First-principles data

Si₂NCl₅ in P2₁/c, No. 14, (0 0 1) surface, Cl termination above Cl, Cl, Si and N / r2SCAN+rVV10 / average surface stress (f_xx + f_yy)/2 (positive in tension): 0.0 N/m
Ca5Cu6O12 in P2/c, (120) surface, ending in 5 O over 2 O / DFT-r2SCAN / average surface stress (f_xx + f_yy)/2 (positive in tension): 0.4 N/m
CaCuSF in P4/nmm, No. 129, O_{F} center / r2SCAN with HSE06 band edges / (0/-1) CTL above the VBM: 0.11 eV / (0/-1) CTL below the CBM: 2.79 eV
MgZnTeSe in R3m, No. 160, N_{Se} center / DD-RSH-CAM / (0/-1) CTL above the VBM: 0.11 eV / (0/-1) CTL below the CBM: 3.01 eV
NiPdF₆ in R3̄, No. 148, (101̄1) surface, a half layer of Ni termination above F / r2SCAN+U / occupied surface-state energy relative to the VBM: 0.81 eV / average surface stress (f_xx + f_yy)/2 (positive in tension): -1.3 N/m
ZnIn2SnP4 in I-42m, Zn vacancy, in the growth that favours it most / r2SCAN with HSE06 band edges (remark: further charges may be stable) / defect formation energy E^f for a mid-gap Fermi level: 2.11 eV
BaNi₉P₅ in P6₃/mmc, No. 194, (101̄0) surface, 2 P termination above 2 Ni and, on the other side, 2 Ni termination above 2 P / DFT-r2SCAN / average surface energy of the two slab faces: 1.58 J m-2 / mean direction-averaged surface stress (tensile positive): 1.0 N/m
zinc-blende CdTe in F-43m, Ag on Cd's site / r2SCAN+rVV10 with HSE06 band edges / (0/-1) CTL above the VBM: 0.18 eV / (0/-1) CTL below the CBM: 1.39 eV; vs experimental value: CdTe (F-43m): defect level above the valence band 108 meV (for Ag, acceptor, substitutional, photoluminescence), defect level above the valence band 108 meV (for Ag, substitutional acceptor, photoluminescence)